{"formula": "ZrPt6Ag", "sg": "P4/mmm, no. 123", "case": "neutral Pt antisite on the Ag site, 32-atom supercell, elemental reference states", "xc": "HSE06", "remark": "doubtful: it includes the strain energy of another functional's geometry", "formation energy [eV]": 0.0}
{"formula": "δ-gallium selenide", "case": "Al on the Se site (site 3 of 4), substitution level 1/24", "xc": "LDA", "remark": "doubtful: the moment doesn't fit the electron count, so bands are partly filled on this k-mesh", "net spin moment of the cell [μB]": 0.749, "largest spin moment on one atom [μB]": 0.200}
{"formula": "Cs2K2HgAs2", "sg": "R-3m", "case": "neutral Cs vacancy, 28-atom cell", "xc": "r²SCAN", "remark": "doubtful", "net spin moment of the cell [μB]": 0.247, "largest spin moment on one atom [μB]": 0.019}
{"formula": "ScUCu4Si4", "sg": "Imma, no. 74", "xc": "PBEsol", "magnetic moment [μB per atom]": 0.2}
{"formula": "ZrTaAlC", "sg": "P63mc", "case": "(10-10) surface, 13.7 Å film", "xc": "HSE12s", "work function [eV]": 3.9}
{"formula": "Cs2PbCl2Br2(100) surface", "sg": "I4/mmm, no. 139", "case": "slab thickness = 14.0 Å", "xc": "LDA", "ionization energy [eV]": 5.4}
{"formula": "GaAlS3", "sg": "Cmc21, no. 36", "xc": "HSEsol", "computed smallest direct gap [eV]": 3.647, "hole mass (harmonic mean over directions) [m_e]": 1.304}
{"formula": "Ba2AgZn3Sb4", "sg": "P-4m2", "case": "Sn substituting for Sb (site 1 of 3), 25% Sn", "xc": "PBEsol", "lattice constant a [Å]": 4.893, "lattice constant c [Å]": 10.65, "mean distance from the doped site to its 4 nearest neighbours [Å]": 2.772, "change in volume per atom [%]": -0.496}
{"formula": "Zr8Ga4CN3", "sg": "P-3m1", "case": "neutral Ga-on-Zr antisite (site 3 of 4), 48-atom cell, from the pure elements", "xc": "PET-OMat-S (machine-learned potential)", "formation energy [eV]": 2.6}
{"formula": "BaPdRhGe2", "sg": "I-4m2", "case": "Ag substituting for Pd, 1 in 5", "xc": "PBEsol", "substitution energy [eV]": 1.4}
{"formula": "copper selenophosphate", "sg": "P-43m, no. 215", "case": "I on the Se site, substitution level 1/16", "xc": "r²SCAN", "lattice constant a [Å]": 5.525, "mean distance from the doped site to its 4 nearest neighbours [Å]": 2.747, "change in volume per atom [%]": 2.764}
{"formula": "Fe4Co3Ni9", "sg": "R-3m, no. 166", "xc": "r²SCAN", "density of states within about 0.4 eV of the Fermi level [states/eV per atom]": 0.591, "spin polarisation near the Fermi level [%]": -52.35, "shear modulus (Hill average) [GPa]": 85.13, "Young's modulus (Hill average) [GPa]": 225.0, "elastic constant C11 [GPa]": 371.5, "elastic constant C12 [GPa]": 168.2}